With PBEsol on r²SCAN+rVV10 geometries, we obtain for rutile-type TiO2 with 2 substitutional Al on the Ti sublattice and 1 vacancy on the O sublattice per 16-formula-unit cell (lowest arrangement found, (110) film clamped to the lattice of SnO2, space group P1, the ideal rutile cell's axes a ≤ b) (remark: not checked against measurements; the rutile cell can't hold a distortion that may lower it; for one orientation of the dopants) a mean Born effective charge of O along a of -2.52 e, a mean Born effective charge of O along b of -2.54 e and a mean Born effective charge of O along c of -2.91 e.
Calculations on the perovskite polymorph of SrSnO3 ((001) film at 0% biaxial strain, space group Pnma, pseudocubic axes a ≤ b) with PBEsol on r²SCAN+rVV10 geometries (remark: not checked against measurements) yield a mean Born effective charge of O along a of -2.27 e, a mean Born effective charge of O along b of -2.26 e and a mean Born effective charge of O along c of -2.28 e.
Calculations on the perovskite polymorph of SrTiO3 ((111) film at -3% biaxial strain, space group C2/m, pseudocubic axes a ≤ b ≤ c) with PBEsol on r²SCAN+rVV10 geometries (remark: not checked against measurements) yield a mean Born effective charge of O along a of -3.25 e, a mean Born effective charge of O along b of -3.28 e and a mean Born effective charge of O along c of -3.28 e.
Calculations on anatase-phase TiO2 in which hafnium replaces 5 of the titanium atoms in 8 formula units (one quasi-random cell, stress-free, space group P2, the ideal anatase cell's axes a ≤ b) with PBEsol on r²SCAN+rVV10 geometries (remark: not checked against measurements) yield a mean Born effective charge of O along a of -2.85 e, a mean Born effective charge of O along b of -2.85 e and a mean Born effective charge of O along c of -2.58 e.
With PBEsol on r²SCAN+rVV10 geometries, we obtain for rutile TiO2 with 1 Ti replaced by Ga and 1 interstitial hydrogen in a supercell of 16 formula units (lowest arrangement found, stress-free, space group P1, the ideal rutile cell's axes a ≤ b) (remark: not checked against measurements; the rutile cell can't hold a distortion that may lower it) a mean Born effective charge of O along a of -2.93 e, a mean Born effective charge of O along b of -2.98 e, a mean Born effective charge of O along c of -3.60 e, a mean Born effective charge of H along a of 0.71 e, a mean Born effective charge of H along b of 0.62 e and a mean Born effective charge of H along c of 0.49 e.
With PBEsol on r²SCAN+rVV10 geometries, we obtain for rutile TiO2 with 1 Ti replaced by Bi and 1 interstitial hydrogen in a supercell of 8 formula units (lowest arrangement found, stress-free, space group P1, the ideal rutile cell's axes a ≤ b) (remark: not checked against measurements) a mean Born effective charge of O along a of -2.78 e, a mean Born effective charge of O along b of -2.84 e, a mean Born effective charge of O along c of -3.34 e, a mean Born effective charge of H along a of 0.86 e, a mean Born effective charge of H along b of 0.45 e and a mean Born effective charge of H along c of 0.35 e.
With PBEsol on r²SCAN+rVV10 geometries, we obtain for Be-substituted rocksalt MgO (1 Be_Mg per 16-f.u. cell) (stress-free, space group R3m, pseudocubic axes a ≤ b ≤ c) (remark: not checked against measurements) a mean Born effective charge of O along a of -1.97 e, a mean Born effective charge of O along b of -1.97 e and a mean Born effective charge of O along c of -1.97 e.
Calculations on anatase TiO2 with 1 B for Ti and 1 interstitial H in 8 formula units (lowest arrangement found, stress-free, space group P1, the ideal anatase cell's axes a ≤ b) with PBEsol on r²SCAN+rVV10 geometries (remark: not checked against measurements) yield a mean Born effective charge of O along a of -2.85 e, a mean Born effective charge of O along b of -2.98 e, a mean Born effective charge of O along c of -2.53 e, a mean Born effective charge of H along a of 0.94 e, a mean Born effective charge of H along b of 0.97 e and a mean Born effective charge of H along c of 0.54 e.
Calculations on Sr3Ti2O7:La,Na (RP structure, 1 La_Sr and 1 Na_Sr per 2 f.u.) (lowest arrangement found, stress-free, space group P1, the ideal Ruddlesden-Popper cell's axes a ≤ b) with PBEsol on r²SCAN+rVV10 geometries (remark: not checked against measurements) yield a mean Born effective charge of O along a of -3.00 e, a mean Born effective charge of O along b of -3.01 e and a mean Born effective charge of O along c of -2.67 e.
Calculations on perovskite KTaO3 ((001) film at +2% biaxial strain, space group Amm2, pseudocubic axes a ≤ b) with PBEsol on r²SCAN+rVV10 geometries (remark: not checked against measurements) yield a mean Born effective charge of O along a of -2.94 e, a mean Born effective charge of O along b of -2.95 e and a mean Born effective charge of O along c of -3.22 e.
Calculations on anatase-phase TiO2 in which tellurium replaces 4 of the titanium atoms in 8 formula units (one quasi-random cell, stress-free, space group P1, the ideal anatase cell's axes a ≤ b) with PBEsol on r²SCAN+rVV10 geometries (remark: not checked against measurements; the anatase cell is partly reconstructed; functionals give different forms of the anatase cell) yield a mean Born effective charge of O along a of -2.73 e, a mean Born effective charge of O along b of -2.45 e and a mean Born effective charge of O along c of -2.70 e.
With PBEsol on r²SCAN+rVV10 geometries, we obtain for anatase TiO2 with 2 P for Ti and 2 N for O in 8 formula units (lowest arrangement found, stress-free, space group P21, the ideal anatase cell's axes a ≤ b) (remark: not checked against measurements) a mean Born effective charge of O along a of -2.85 e, a mean Born effective charge of O along b of -2.85 e, a mean Born effective charge of O along c of -2.16 e, a mean Born effective charge of N along a of -2.40 e, a mean Born effective charge of N along b of -2.40 e and a mean Born effective charge of N along c of -3.22 e.
Calculations on anatase TiO2 with 5 Sn for Ti in 8 formula units (one quasi-random cell, stress-free, space group P2, the ideal anatase cell's axes a ≤ b) with PBEsol on r²SCAN+rVV10 geometries (remark: not checked against measurements) yield a mean Born effective charge of O along a of -2.41 e, a mean Born effective charge of O along b of -2.41 e and a mean Born effective charge of O along c of -2.28 e.
Calculations on rutile TiO2 with 2 Ga for Ti and 1 O vacancy in 8 formula units (lowest arrangement found, stress-free, space group P1, the ideal rutile cell's axes a ≤ b) with PBEsol on r²SCAN+rVV10 geometries (remark: not checked against measurements) yield a mean Born effective charge of O along a of -2.75 e, a mean Born effective charge of O along b of -2.75 e and a mean Born effective charge of O along c of -3.19 e.
With PBEsol on r²SCAN+rVV10 geometries, we obtain for the Ruddlesden-Popper phase Sr2TiO4 ((001) film clamped to the lattice of SrVO3, space group I4/mmm, the ideal Ruddlesden-Popper cell's axes a ≤ b) (remark: not checked against measurements) a mean Born effective charge of O along a of -3.00 e, a mean Born effective charge of O along b of -3.00 e and a mean Born effective charge of O along c of -2.59 e.
With PBEsol on r²SCAN+rVV10 geometries, we obtain for perovskite LaAlO3 ((111) film at -2% biaxial strain, space group C2/m, pseudocubic axes a ≤ b ≤ c) (remark: not checked against measurements; its symmetry isn't settled) a mean Born effective charge of O along a of -2.44 e, a mean Born effective charge of O along b of -2.46 e and a mean Born effective charge of O along c of -2.46 e.